First-principles data

| Crystal | System | Functional | Calculated band gap [eV] |
|---|---|---|---|
| tetragonal SnP | (100)-oriented surface, 7.6 Å film | GGA-PBEsol | 0.00 |